a free-standing (001) film of 2 cation layers cut from polar orthorhombic (Pca21) HfO2, polar axis c, bare, faces named by its polarization as cut | PBEsol on r2SCAN+rVV10 geometries (remark: not checked against measurements) | energy of the parent bulk crystal relative to the bulk monoclinic (P21/c) phase 60.0 meV per cation
isolated slab with 2 metal-atom layers built from bulk P42/nmc Hf₀.₅Zr₀.₅O₂ in the (110) orientation, hkl for a 3.6 × 3.6 × 5.2 Å cell, Hf/Zr planes alternating, 2 × (O → 2 F) per face per 26 Å² | HSE06 on r2SCAN+rVV10 geometries (remark: not checked against measurements) | energy of the parent bulk crystal relative to the bulk monoclinic (P21/c) phase 124.8 meV per cation
isolated slab with 5 metal-atom layers built from bulk P42/nmc ZrO₂ in the (112) orientation, symmetry-restricted bare slab, Miller indices for a 3.6 × 3.6 × 5.2 Å cell | HSE06 on r2SCAN+rVV10 geometries (remark: not checked against measurements) | energy of the parent bulk crystal relative to the bulk monoclinic (P21/c) phase 95.3 meV per cation